Q: What does r²SCAN+rVV10 give for bis(ethylcyclopentadienyl)ruthenium adsorbed on a full inhibitor layer of FC6H4NH2 (bound by FC6H4NH2 → C6H5NF* + ½ H2; 2.5 per nm²) on bare Ru(0001) (1.57 nm² cell)?
A: The shortest distance from the molecule's H to an inhibitor's F is 2.36 angstrom, the z-position of the precursor Ru relative to the top heavy atom of the undisturbed layer is 0.3 angstrom and the Q_Bader(adsorbate) is 0.02 e.

Task: estimate the transition-state theory on r²SCAN+rVV10 result for the reaction O-[C6H12BO2]* + MoCl5 → O-MoCl4* + [C6H12BO2]Cl at a full inhibitor layer of pinacolborane (bound by HBpin + H* → BC6H12O2* + H2; 2.7 per nm²), less one molecule per cell, on a-Al2O3 (7.2 OH/nm²) (1.11 nm² cell, gas at 10 Pa) (remark: not checked against measurements; an unconfirmed saddle; one patch of a glass that a learned potential made; the slab has a lower form; with estimated vibrations).
Answer: log10 of the site-normalized net reaction rate in s⁻¹ at 250 °C, with competing channels neglected 1.2, log10 of the site-normalized net reaction rate in s⁻¹ at 400 °C, with competing channels neglected 0.6 and log10 of the site-normalized net reaction rate in s⁻¹ at 550 °C, with competing channels neglected 0.3

Task: estimate the transition-state theory on optB88-vdW//r²SCAN+rVV10 result for H2 adsorbed on amorphous Si3N4 with 4.3 NH2 and 4.3 NH per nm², carrying the product of N-H* + Ru(dmpd)2 → N-Ru(dmpd)* + Hdmpd (1.16 nm² cell, gas at 10 Pa) (remark: not checked against measurements; one patch of a glass that a learned potential made; the precursor's own reaction is doubtful; the slab has a lower form).
Answer: base-10 logarithm of the equilibrium fractional coverage of the intact adsorbate at 250 °C, without reactions -10.7

Q: What does optB88-vdW//r²SCAN+rVV10 give for the reaction Mo(CO)3(cht·H)* + H2 → MoH(CO)3(cht·H)* + H* (with that H on an atom that held the fragment) on amorphous WO3 with 4.1 OH per nm² (a model of tungsten's native oxide), carrying the product of O-H* + Mo(cht)(CO)3 → O-Mo(CO)3(cht·H)* (1.46 nm² cell) (remark: not checked against measurements; a product has no bond to the surface, and might desorb; one patch of a glass that a learned potential made; other bonds change too; the precursor's own reaction is doubtful)?
A: The reaction energy from the separated reactants to the adsorbed products is 0.15 eV.

Q: What does transition-state theory on rev-vdW-DF2//r²SCAN+rVV10 give for the reaction MoOCl4* + H2 → MoHOCl3* + HCl on amorphous MoO3 with 4.1 OH per nm² (a model of molybdenum's native oxide), carrying the product of O-H* + MoCl5 → O-MoCl4* + HCl (with that O pulled off the surface) (1.46 nm² cell, gas at 10 Pa) (remark: not checked against measurements; an approximate top, which may be no true saddle; one patch of a glass that a learned potential made; the precursor's own reaction is doubtful; with estimated vibrations)?
A: The log10 γ (γ = reaction probability per collision) at 250 °C is -14.8.

Q: What does transition-state theory on rev-vdW-DF2//r²SCAN+rVV10 give for methoxo(methyl)bis(methylcyclopentadienyl)hafnium adsorbed on H/Si(110) (1 H on each first-layer Si) (1.25 nm² cell) (remark: not checked against measurements)?
A: The log10 of the molecular desorption rate constant in s⁻¹ at 150 °C is 12.5.

Task: estimate the r²SCAN+rVV10 result for the reaction C10H23Si* + H2 → C10H24Si + H* at a full inhibitor layer of (dimethylamino)dimethyl(octyl)silane (bound by SiMe2(nOct)(NMe2) + H* → SiC10H23* + C2H7N; 2.8 per nm²) on amorphous SiO2 with 4.1 OH per nm² (1.45 nm² cell) (remark: crowded by its periodic images; one patch of a glass that a learned potential made; the reference surface relaxed to a lower form; the slab has a lower form).
Answer: dTS(Si–H) of the bond formed in the reaction 1.74 angstrom, dTS(H–O) of the bond formed in the reaction 1.22 angstrom, H-H distance at the transition state, for a bond that the reaction breaks 0.98 angstrom, Si–O separation at the saddle point for the bond that breaks 2.13 angstrom, TS imaginary frequency (lower bound) 1069 cm-1 and ΔE_ZPE of the transition state with respect to the isolated reactants 0.10 eV

Q: What does transition-state theory on optB88-vdW//r²SCAN+rVV10 give for the reaction [C4H9S]* + MoO2(acac)2 → acac* + [C4H9S]MoO2(acac) (MoO2(acac)2 = bis(acetylacetonato)dioxomolybdenum) at a full inhibitor layer of butanethiol (bound by BuSH → C4H9S* + ½ H2; 5.6 per nm²) on bare TiN(100) slab (1.78 nm² cell, gas at 10 Pa) (remark: not checked against measurements; from a constrained structure, not a true saddle; its electronic state is in doubt; the final products' energy is unknown; the reference layer relaxed to a lower form; with estimated vibrations)?
A: The log10 of the site-normalized net reaction rate in s⁻¹ at 150 °C, with competing channels neglected is -76.5, the log10 of the site-normalized net reaction rate in s⁻¹ at 250 °C, with competing channels neglected is -63.0 and the log10 of the site-normalized net reaction rate in s⁻¹ at 350 °C, with competing channels neglected is -53.7.

Q: What does rev-vdW-DF2//r²SCAN+rVV10 give for the reaction O-H* + MoO2Cl2 → O-MoO2Cl* + HCl at a full inhibitor layer of butylphosphonic acid (bound by BuPO3H2 → PC4H10O3* + H*; 2.8 per nm²), less one molecule per cell, on wurtzite CoO(0001) with 5.7 bridging OH per nm² (a model of native cobalt oxide) (1.40 nm² cell) (remark: not checked against measurements; this method nearly closes the oxide's gap)?
A: The transition-state level, with the zero of energy at the separated reactants is -1.16 eV, the barrier height measured from the adsorbed state is 0.68 eV, the shift of the transition-state energy by the inhibitor, inhibited less uninhibited surface, each at its best site is 0.11 eV, the reaction energy from the separated reactants to the adsorbed products is -1.29 eV and the reaction energy including product desorption, relative to the separated reactants is -0.94 eV.

Q: What does transition-state theory on r²SCAN+rVV10 give for H2 adsorbed on a full inhibitor layer of (dimethylamino)trimethylsilane (bound by SiMe3(NMe2) → SiC5H14N* + ½ H2; 2.0 per nm²) on bare W(110) (1.48 nm² cell, gas at 10 Pa) (remark: this method missed its lab check on layers' densities and losses)?
A: The base-10 logarithm of the equilibrium fractional coverage of the intact adsorbate at 250 °C, without reactions is -6.9.

Task: estimate the r²SCAN+rVV10 result for the reaction O-H* + GeCl4 → O-GeCl3* + HCl on a-HfO2 (6.7 OH/nm²) (1.19 nm² cell) (remark: this method missed its lab check on barriers; a higher saddle may lie on the way; one patch of a glass that a learned potential made; the saddle may be that of another motion).
Answer: barrier height measured from the adsorbed state 0.53 eV and transition-state level, with the zero of energy at the separated reactants -0.84 eV

Task: estimate the transition-state theory on r²SCAN+rVV10 result for the reaction MoCl5 → MoCl4* + Cl* at a full inhibitor layer of aniline (bound by aniline → C6H6N* + H*; 4.5 per nm²) on clean TiSi2(001) with the C54 structure (1.57 nm² cell, gas at 10 Pa) (remark: not checked against measurements; from a constrained structure, not a true saddle; other bonds change too; the adsorbed precursor is ionized, so this holds only at about one per cell; the inhibitors move aside, over an unknown barrier; the slab has a lower form; the top may be a constrained point on the way into the layer; with estimated vibrations).
Answer: log10 of the prefactor of the reaction from the adsorbed state in s⁻¹ at 400 °C 10.7 and log10 of the forward rate constant from the adsorbed state (s⁻¹) at 400 °C -7.0

Q: What does transition-state theory on r²SCAN+rVV10 give for the reaction Ru(PhEt)(Et-chd) → Ru(PhEt)* + Et-chd* (Ru(PhEt)(Et-chd) = (1-ethyl-1,4-cyclohexadiene)(ethylbenzene)ruthenium) at a full inhibitor layer of butanethiol (bound by BuSH → C4H9S* + ½ H2; 6.1 per nm²), less one molecule per cell, on bare Cu(111) (1.48 nm² cell, gas at 10 Pa) (remark: not checked against measurements; a surface atom is drawn up, over an unknown barrier; from a constrained structure, not a true saddle; its electronic state is in doubt; the final products' energy is unknown; the inhibitors move aside, over an unknown barrier; with estimated vibrations)?
A: The log10 of the site-normalized net reaction rate in s⁻¹ at 150 °C, with competing channels neglected is -45.0, the log10 of the site-normalized net reaction rate in s⁻¹ at 250 °C, with competing channels neglected is -36.3 and the log10 of the site-normalized net reaction rate in s⁻¹ at 350 °C, with competing channels neglected is -30.3.

Task: estimate the optB88-vdW//r²SCAN+rVV10 result for the reaction MoF6 → MoF5* + F* on Ge(100)-(2×1), with one H on each dimer atom (1.28 nm² cell) (remark: r2SCAN+rVV10 missed its lab check on barriers; a structure isn't fully relaxed; its electronic state is in doubt).
Answer: transition-state level, with the zero of energy at the separated reactants 0.87 eV

Task: estimate the RPBE//r²SCAN+rVV10 result for the reaction MoO2Cl2 → MoOCl2* + O* on bare NiSi(010), in the setting Pnma, whose b is the shortest axis (1.13 nm² cell) (remark: not checked against measurements; other bonds change too; the slab has a lower form).
Answer: reaction energy from the separated reactants to the adsorbed products -0.41 eV

Task: estimate the transition-state theory on optB88-vdW//r²SCAN+rVV10 result for bis(cyclopentadienyl)dimethylhafnium adsorbed on bare Co(0001) (0.84 nm² cell, gas at 10 Pa) (remark: not checked against measurements).
Answer: base-10 logarithm of the equilibrium fractional coverage of the intact adsorbate at 250 °C, without reactions -4.7

Q: What does transition-state theory on r²SCAN+rVV10 give for HfCl4 adsorbed on a full inhibitor layer of (dimethylamino)trimethylsilane (bound by SiMe3(NMe2) → SiC3H9* + C2H6N*; 1.1 per nm²) on Mo(110)-(2×1)-O (0.5 ML, threefold hollow sites) (1.82 nm² cell, gas at 10 Pa) (remark: not checked against measurements; with estimated vibrations)?
A: The base-10 logarithm of the equilibrium fractional coverage of the intact adsorbate at 250 °C, without reactions is -0.9.